| Compound | Symmetry | System | Functional | Lowest ω<sub>opt</sub>(Γ) (< 0 if imaginary) [cm-1] |
|---|---|---|---|---|
| AgIn | P4/mmm, no. 123 | biaxially strained by -0.5% in the (100) plane | DFT (PBEsol) | 77.88 |